Calculated properties

With binary-encounter-Bethe (BEB) theory on Hartree-Fock orbitals with an ωB97M-V threshold, we obtain for gaseous Al(acac)2 (name: bis(acetylacetonato)aluminium) (remark: not checked against measurements) an electron-impact total ionization cross section (TICS) at 50 eV of 27.6 Å², an electron-impact total ionization cross section (TICS) at 70 eV of 29.9 Å², an electron-impact total ionization cross section (TICS) at 100 eV of 29.7 Å², an electron-impact total ionization cross section (TICS) at 200 eV of 24.3 Å², an electron-impact total ionization cross section (TICS) at 500 eV of 14.6 Å² and an electron-impact total ionization cross section (TICS) at 1000 eV of 8.91 Å².
Calculations on gaseous HfCl2(NH2) (name: amidodichlorohafnium) with binary-encounter-Bethe (BEB) theory on Hartree-Fock orbitals with an ωB97M-V threshold (remark: not checked against measurements; Hartree-Fock's electronic state may differ from DFT's) yield an electron-impact total ionization cross section (TICS) at 50 eV of 12.4 Å², an electron-impact total ionization cross section (TICS) at 70 eV of 12.9 Å², an electron-impact total ionization cross section (TICS) at 100 eV of 12.4 Å², an electron-impact total ionization cross section (TICS) at 200 eV of 9.72 Å², an electron-impact total ionization cross section (TICS) at 500 eV of 5.65 Å² and an electron-impact total ionization cross section (TICS) at 1000 eV of 3.41 Å².
With binary-encounter-Bethe (BEB) theory on Hartree-Fock orbitals with an ωB97M-V threshold, we obtain for gaseous MoOCl(NMe2) (name: chloro(dimethylamido)oxomolybdenum) (remark: not checked against measurements; Hartree-Fock's electronic state may differ from DFT's; a ground state's spin is unsure) an electron-impact total ionization cross section (TICS) at 50 eV of 14.4 Å², an electron-impact total ionization cross section (TICS) at 70 eV of 15.6 Å², an electron-impact total ionization cross section (TICS) at 100 eV of 15.4 Å², an electron-impact total ionization cross section (TICS) at 200 eV of 12.6 Å², an electron-impact total ionization cross section (TICS) at 500 eV of 7.52 Å² and an electron-impact total ionization cross section (TICS) at 1000 eV of 4.59 Å².
With binary-encounter-Bethe (BEB) theory on Hartree-Fock orbitals with an ωB97M-V threshold, we obtain for gaseous Rh(iPr-amd)(CO)2 (name: dicarbonyl(N,N'-diisopropylacetamidinato)rhodium) (remark: not checked against measurements; Hartree-Fock's electronic state may differ from DFT's) an electron-impact total ionization cross section (TICS) at 50 eV of 31.0 Å², an electron-impact total ionization cross section (TICS) at 70 eV of 33.6 Å², an electron-impact total ionization cross section (TICS) at 100 eV of 33.5 Å², an electron-impact total ionization cross section (TICS) at 200 eV of 27.5 Å², an electron-impact total ionization cross section (TICS) at 500 eV of 16.5 Å² and an electron-impact total ionization cross section (TICS) at 1000 eV of 10.1 Å².
Calculations on gaseous Mg(thd) (name: (2,2,6,6-tetramethyl-3,5-heptanedionato)magnesium) with binary-encounter-Bethe (BEB) theory on Hartree-Fock orbitals with an ωB97M-V threshold (remark: not checked against measurements) yield an electron-impact total ionization cross section (TICS) at 50 eV of 29.1 Å², an electron-impact total ionization cross section (TICS) at 70 eV of 31.0 Å², an electron-impact total ionization cross section (TICS) at 100 eV of 30.4 Å², an electron-impact total ionization cross section (TICS) at 200 eV of 24.3 Å², an electron-impact total ionization cross section (TICS) at 500 eV of 14.3 Å² and an electron-impact total ionization cross section (TICS) at 1000 eV of 8.71 Å².
With binary-encounter-Bethe (BEB) theory on Hartree-Fock orbitals with an ωB97M-V threshold, we obtain for gaseous InH2(AsH3) (name: (arsine)dihydridoindium) (remark: not checked against measurements) an electron-impact total ionization cross section (TICS) at 50 eV of 10.3 Å², an electron-impact total ionization cross section (TICS) at 70 eV of 10.3 Å², an electron-impact total ionization cross section (TICS) at 100 eV of 9.70 Å², an electron-impact total ionization cross section (TICS) at 200 eV of 7.44 Å², an electron-impact total ionization cross section (TICS) at 500 eV of 4.34 Å² and an electron-impact total ionization cross section (TICS) at 1000 eV of 2.64 Å².
Calculations on gaseous SnMe2 (name: dimethyltin) with binary-encounter-Bethe (BEB) theory on Hartree-Fock orbitals with an ωB97M-V threshold (remark: not checked against measurements) yield an electron-impact total ionization cross section (TICS) at 50 eV of 10.6 Å², an electron-impact total ionization cross section (TICS) at 70 eV of 10.7 Å², an electron-impact total ionization cross section (TICS) at 100 eV of 10.0 Å², an electron-impact total ionization cross section (TICS) at 200 eV of 7.48 Å², an electron-impact total ionization cross section (TICS) at 500 eV of 4.19 Å² and an electron-impact total ionization cross section (TICS) at 1000 eV of 2.49 Å².
With binary-encounter-Bethe (BEB) theory on Hartree-Fock orbitals with an ωB97M-V threshold, we obtain for gaseous TiO (name: titanium monoxide) (remark: not checked against measurements; Hartree-Fock's electronic state may differ from DFT's) an electron-impact total ionization cross section (TICS) at 50 eV of 5.63 Å², an electron-impact total ionization cross section (TICS) at 70 eV of 5.77 Å², an electron-impact total ionization cross section (TICS) at 100 eV of 5.58 Å², an electron-impact total ionization cross section (TICS) at 200 eV of 4.52 Å², an electron-impact total ionization cross section (TICS) at 500 eV of 2.75 Å² and an electron-impact total ionization cross section (TICS) at 1000 eV of 1.69 Å².